First-principles data

r2SCAN run on barium tantalum oxide (Ba₃Ta₂O₇) in I4/mmm finished: shear modulus = 71 GPa, Young's modulus = 184 GPa